Calculated properties

We ran r2SCAN on the Y-Au-Zn-Hg compound Y2Au2ZnHg2 (P-1, #2) (ordered, space group P-1, 25% unlike pairs) and found that its volume is 21.7 Å³ per atom. When 1T-PtSe2 (uniaxial strain ε = -1% along [11-20]) is calculated with MN12-L, the density of states within about 0.2 eV of the Fermi level is 0.047 states/eV per atom. When Cu3S2Se (R3m) is calculated with N12 (remark: without LO-TO splitting), the highest zone-center phonon frequency is 325 cm⁻¹. We ran LDA on B5AlN4Sb2 (R3, #146) (remark: doubtful: it includes the strain energy of another functional's geometry) and found that its formation energy is -0.22 eV per atom. When LaLuSbBi (R3m, #160) is calculated with LDA, the density of states within about 0.2 eV of the Fermi level is 0.162 states/eV per atom and the mean Fermi velocity is 5.642 10⁵ m/s. When the Al-Ni-Pt compound Al3NiPt (P3m1, #156) is calculated with HSE06, the elastic constant C33 is 326.7 GPa, the elastic constant C44 is 87.27 GPa, the Poisson's ratio (Hill average) is 0.264, the longitudinal speed of sound in a polycrystal is 5.945 km/s, the transverse speed of sound in a polycrystal is 3.368 km/s and the elastic Debye temperature is 454.4 K. When the copper nickel oxide CuNiO2 (I4122, #98) ((100)-plane biaxial strain: +3%) is calculated with LDA, the density of states within about 0.2 eV of the Fermi level is 0.692 states/eV per atom. When Li2HgSiSe4 (Pmn21, #31) is calculated with PET-OMAD-S (machine-learned potential), the shear modulus (Hill average) is 12.41 GPa, the Young's modulus (Hill average) is 33.27 GPa, the Poisson's ratio (Hill average) is 0.341, the longitudinal speed of sound in a polycrystal is 3.239 km/s, the transverse speed of sound in a polycrystal is 1.592 km/s and the elastic Debye temperature is 185.4 K. When the Ti-Fe-Ga compound TiFe2Ga (P4/mmm, #123) is calculated with MACE-MPA-0 (machine-learned potential), the shear modulus (Hill average) is 84.46 GPa, the Young's modulus (Hill average) is 215.8 GPa, the elastic constant C11 is 294.6 GPa, the elastic constant C12 is 97.72 GPa, the elastic constant C13 is 130.6 GPa and the elastic constant C33 is 177.1 GPa. We ran rigid-ion Morse (force field) on Ca4SnSiO8 (Cmmm, #65) and found that its lowest optical phonon at the zone centre (negative if imaginary) is -139.5 cm⁻¹. When In2NP (P3m1, #156) (ordered, space group P3m1, 38% unlike pairs) is calculated with r2SCAN, the density is 5.599 g/cm³, the mean distance to the nearest neighbour is 2.285 Å, the lattice constant a is 3.848 Å and the lattice constant c is 25.40 Å. When Sr2AuO2I (R-3m, #166) is calculated with r2SCAN (remark: doubtful: two programs disagree under PBEsol), the formation energy is -2.15 eV per atom.